{"compound": "MgHgS2", "space_group": "Pmc2_1, #26", "system": "(0 1 0) surface, 14.0 Å thick", "method": "v2-sregTM", "ionization potential (IP) [eV]": 6.34}